formula  theory  remark  WF_eff [eV]
a-ZrO<sub>2</sub> covered by largely disordered IrZr, with 2 O/nm² at the interface  DFT (r2SCAN)  a learned potential made the glass; this method failed its lab check  3.619